r²SCAN predicts that Co₃FeGe₄ (space group R3) has a maximum local magnetic moment of 1.36 Bohr magnetons, a Js of 0.35 T, a modulus of the electron spin polarization P(EF) of 100 % and an E(lowest non-FM order) − E(FM) of 11 meV per magnetic atom.
r²SCAN+U predicts that HfCu₆O₈ (space group Fm3̄m) has a maximum local magnetic moment of 0.62 Bohr magnetons, a Js of 0.00 T and an E(lowest non-FM order) − E(FM) of -52 meV per magnetic atom.
r²SCAN+U predicts that MoCoCa₂O₆ (space group P2₁/c) has a maximum local magnetic moment of 2.60 Bohr magnetons, a Js of 0.00 T and an E(lowest non-FM order) − E(FM) of -11 meV per magnetic atom.
r²SCAN predicts that Fe₃CaC (space group Pm3̄m) has a maximum local magnetic moment of 2.34 Bohr magnetons, a Js of 0.00 T, a modulus of the electron spin polarization P(EF) of 0.00 % and an E(lowest non-FM order) − E(FM) of -23 meV per magnetic atom.
r²SCAN gives HfRbO₃ (space group Pm3̄m) a maximum local magnetic moment of 0.34 Bohr magnetons, a Js of 0.16 T, a modulus of the electron spin polarization P(EF) of 100 % and an E(lowest non-FM order) − E(FM) of 26 meV per magnetic atom.
r²SCAN predicts that InPt₄Ce (space group F4̄3m) (remark: the magnetic order is undecided) has a maximum local magnetic moment of 0.16 Bohr magnetons, a modulus of the electron spin polarization P(EF) of 17 % and an E(lowest non-FM order) − E(FM) of 1 meV per magnetic atom.
HSE06 gives Ta₂CrAlO₈ (space group Imm2) a maximum local magnetic moment of 2.43 Bohr magnetons, a Js of 0.00 T and an E(lowest non-FM order) − E(FM) of -2 meV per magnetic atom.
r²SCAN predicts that VNb₃Ta₂Cu₇O₁₈ (space group C2/m) (remark: the magnetic order is undecided) has a maximum local magnetic moment of 0.75 Bohr magnetons, a Js of 0.03 T and an E(lowest non-FM order) − E(FM) of 0.0 meV per magnetic atom.
r²SCAN gives Cu₂Co₇FeTe₂ (space group P3̄m1) (remark: the magnetic order is undecided) a maximum local magnetic moment of 3.02 Bohr magnetons, a Js of 1.10 T, a modulus of the electron spin polarization P(EF) of 63 % and an E(lowest non-FM order) − E(FM) of 0.0 meV per magnetic atom.
r²SCAN predicts that CrVTi₄C₆ (space group P2/m) has a maximum local magnetic moment of 1.72 Bohr magnetons, a Js of 0.00 T, a modulus of the electron spin polarization P(EF) of 0.00 % and an E(lowest non-FM order) − E(FM) of -50 meV per magnetic atom.
r²SCAN gives CoVTa (space group Amm2) a maximum local magnetic moment of 1.41 Bohr magnetons, a Js of 0.00 T, a modulus of the electron spin polarization P(EF) of 0.00 % and an E(lowest non-FM order) − E(FM) of -12 meV per magnetic atom.
HSE06 gives MnCaO₃ (space group Pnma) a maximum local magnetic moment of 2.54 Bohr magnetons, a Js of 0.00 T and an E(lowest non-FM order) − E(FM) of -37 meV per magnetic atom. Experimentally, MnCaO3 (Pnma) has an ordered moment of 2.75 μB (orthorhombic perovskite, for Mn).